DFT results

We ran rev-vdW-DF2 on the elementary step MoO2(C2H4)Br* + * → MoO2Br* + C2H4* on Mo(110) (remark: this method puts whole depositions too far uphill) and found that its reaction energy (each species adsorbed separately) is -0.15 eV.

When the reaction Ru(EtCp)2* → Ru(EtCp)* + (EtCp)* on Ru(0001) is calculated with rev-vdW-DF2 (remark: this method puts whole depositions too far uphill), the reaction energy (each species adsorbed separately) is -2.26 eV.